{"compound": "monoclinic Sn3HfSe4S4", "space_group": "Cm, #8", "system": "(2+2) SL", "method": "PBE+D3(BJ)", "formation energy [eV per atom]": -0.68}